Computed values

MgCdI4, freestanding sheet; PBE+D4 (remark: doubtful: it includes the strain energy of another functional's geometry); ΔE_mix vs. isostructural 2D CdI2 and 2D MgI2: 4.193 meV/atom